Calculated properties

Q: What does DFT-PBEsol give for orthorhombic InAl5SbAs5 (Pmm2)?
A: The lowest zone-centre optic mode frequency (negative when imaginary) is 36.61 1/cm.

Task: estimate the M06-SX result for monoclinic Sr3Mg2Bi4 (C2/m).
Answer: theoretical band gap 0.00 eV

Task: estimate the WC result for tetragonal CsCd4N2As (P4/mmm).
Answer: V/N 21.8 Å³ per atom

Task: estimate the TM result for CrRh2Pb (I4/mmm) (+2% biaxial strain in the (001) plane, other dimensions held).
Answer: N(E) within ~0.4 eV of EF 0.621 states/eV per atom and largest on-site spin moment 3.113 μB

Q: What does rMS-RPBEl give for GaIn4AsSb4 (R3m)?
A: The N(E) within ~0.2 eV of EF is 0.069 states/eV per atom.

Q: What does WC give for tetragonal VAu7 (I4/mmm)?
A: The net magnetic moment μ is 0.33 μB/atom.

Q: What does DFT-PBEsol give for monoclinic Au7Pd2In2 (C2/m)?
A: The theoretical band gap is 0.00 eV.

Q: What does DFT-r2SCAN give for tetragonal Ta4Rh (I4/m) (+1.5% biaxial strain in the (001) plane)?
A: The out-of-plane strain normal to (001) is -1.609 %.